DFT results

[PET-OMAD-S (machine-learned potential)] tetragonal CsF2 (I4/mmm, No. 139), +3.6% [110]/[001] shear strain (remark: doubtful: the differences between the cells may be largely numerical noise or rounding; without LO-TO splitting): highest-frequency Γ mode without LO–TO splitting = 369 1/cm
[SevenNet-l3i5 (machine-learned potential)] trigonal Os2SrO6 (P-31m, No. 162), biaxially strained by +1.5% in the (0001) plane (remark: without LO-TO splitting): highest-frequency Γ mode without LO–TO splitting = 653 1/cm
[PET-OMat-S (machine-learned potential)] tetragonal RuNb5 (P4/mmm, No. 123), +1.6% uniaxial strain parallel to [100] (remark: without LO-TO splitting): highest-frequency Γ mode without LO–TO splitting = 235 1/cm
[PBEsol] rhombohedral Ag3Cs3P2 (R-3m, No. 166) (remark: without LO-TO splitting): highest-frequency Γ mode without LO–TO splitting = 308 1/cm
[GFN1-xTB (tight binding)] monoclinic ordered Sn0.375Ge0.625 (Cm, No. 8) (remark: without LO-TO splitting): highest-frequency Γ mode without LO–TO splitting = 251 1/cm
[r2SCAN] monoclinic Ga3InNSb3 (Cm, No. 8) (remark: without LO-TO splitting): highest-frequency Γ mode without LO–TO splitting = 635 1/cm
[PET-OMat-S (machine-learned potential)] rhombohedral Al2In3P2Sb3 (R3m, No. 160), +1.5% uniaxial strain parallel to [1-100] (remark: without LO-TO splitting): highest-frequency Γ mode without LO–TO splitting = 398 1/cm
[PET-OMat-S (machine-learned potential)] hexagonal chromium diboride (P63/mmc, No. 194) (remark: without LO-TO splitting): highest-frequency Γ mode without LO–TO splitting = 1044 1/cm
[PBEsol] CaLaNi2Si4 (Amm2), at 4 GPa (remark: without LO-TO splitting): highest-frequency Γ mode without LO–TO splitting = 423 1/cm
[r2SCAN] orthorhombic Bi2CsF7 (Cmmm, No. 65), uniaxial [001] strain of +1.5%, laterally clamped (remark: without LO-TO splitting): highest-frequency Γ mode without LO–TO splitting = 450 1/cm
[PBEsol] rhombohedral Al2Hf3B4 (R32, No. 155), +0.8% uniaxial strain parallel to [1-100] (remark: without LO-TO splitting): highest-frequency Γ mode without LO–TO splitting = 750 1/cm
[LDA] trigonal In2SiSTe2 (P3m1, No. 156) (remark: doubtful: it relaxed to a cell whose proportions differ from the given one's by over 8%; without LO-TO splitting): highest-frequency Γ mode without LO–TO splitting = 234 1/cm